Task: estimate the DFT-HSE06 result for substitutional aluminum on the germanium site (Al_Ge) in rutile germanium dioxide [P42/mnm] (charge 0, spin 1/2, about Cs symmetry, nucleus: Ge with 6 O at 1.83 to 2.02 Å, 2.02 Å from the atom with the most spin) (remark: the isotropic part lacks core polarization).
Answer: principal HFCC A(⁷³Ge), smallest in magnitude 5.06 MHz, ⁷³Ge A-tensor principal component (second largest in magnitude) 5.20 MHz and ⁷³Ge principal hyperfine coupling constant (largest in magnitude) 5.68 MHz

Q: What does DFT-HSE06 give for the carbon–hydrogen complex (C_Si–H_i) in zinc blende SiGe (an ordered alloy, charge 0, spin 1/2, about C3v symmetry, nucleus: Ge with 4 Si at 2.39 to 2.40 Å, 7.54 Å from the atom with the most spin, mean of 3 alike) (remark: the isotropic part lacks core polarization)?
A: The principal HFCC A(⁷³Ge), smallest in magnitude is -3.02 MHz, the ⁷³Ge A-tensor principal component (second largest in magnitude) is -3.19 MHz and the ⁷³Ge principal hyperfine coupling constant (largest in magnitude) is -3.97 MHz.

Task: estimate the DFT-HSE06 result for a vacancy of Ge in diamond-cubic Ge [Fd-3m] (at the measured lattice, charge -1, spin 1/2, about Cs symmetry, nucleus: Ge with 4 Ge at 2.45 to 2.47 Å, 4.2 Å from the atom with the most spin, mean of 2 alike) (remark: probably depends on the cell's size; sensitive to the k-mesh; rough, as it's sensitive to the k-mesh; the isotropic part lacks core polarization).
Answer: principal HFCC A(⁷³Ge), smallest in magnitude -4.40 MHz, ⁷³Ge A-tensor principal component (second largest in magnitude) -4.65 MHz and ⁷³Ge principal hyperfine coupling constant (largest in magnitude) -11.5 MHz

Task: estimate the DFT-HSE06 result for substitutional germanium on the nitrogen site (Ge_N) in w-aluminum nitride (charge +1, spin 1, about Cs symmetry, nucleus: Ge with 4 Al at 2.28 to 2.42 Å, part of the defect and with the most spin) (remark: the isotropic part lacks core polarization).
Answer: principal HFCC A(⁷³Ge), smallest in magnitude -6.61 MHz, ⁷³Ge A-tensor principal component (second largest in magnitude) -7.93 MHz and ⁷³Ge principal hyperfine coupling constant (largest in magnitude) 41.9 MHz